Calculated properties

Compound & Space group & System & Theory & Remark & Calculated band gap [eV] & lab value \\
\hline
vanadium palladium telluride VPd5Te & P4/mmm, #123 & +1.5% strain along the [001] axis, no transverse cell relaxation & HSE06 hybrid DFT & - & 0.00 & - \\
lanthanum iridium germanide La4Ir3Ge & Pmm2, #25 & - & vdW-DF-C09 & - & 0.00 & - \\
GaAgSO & P1, #1 & P1 ordering, 60% unlike pairs & HSE06 hybrid DFT & doubtful: a label or description may not fit the structure that was computed & 1.83 & - \\
rock-salt YN & - & uniaxial strain ε = +0.75% along [001] & HSE06 hybrid DFT & - & 1.07 & unstrained YN (Fm-3m): band gap 1.5 eV \\